DFT results

## clean (001)-oriented C54 TiSi2 surface, O atom (in C3CoO3; bonded to C, and to Ti of the surface; O-C 1.23 Å, O-surface Ti 2.11 Å) of reacted Co(CO)3(NO) (split into C3CoO3 (on Si and Ti), N (on Si and Ti) and O (on Si and Ti)), surface coverage 0.64 nm⁻²
r2SCAN+rVV10 results
remark: the thin slab distorts; the surface is metastable, as it has a lower form; other products may be lower
z − z(top heavy atom of the adsorbate-free surface): 2.1 Å